With r2SCAN+rVV10, we obtain for Hf(NEtMe)4 adsorbed on W(110), with half a layer of O in threefold hollows (2×1) (adsorbed as the whole molecule, 0.59 per square nanometre) (remark: partly dissociated, with a bond stretched by over 18%; at best metastable, as a reacted form is lower in r2SCAN+rVV10) a min. d(N–W), adsorbate N to surface W of 2.35 Å, a min. d(Hf–O), adsorbate Hf to surface O of 2.21 Å, a largest change in Hf-N bond length on adsorption of 0.394 Å, a largest change in C-N bond length on adsorption of 0.057 Å and a largest change in C-H bond length on adsorption of -0.013 Å.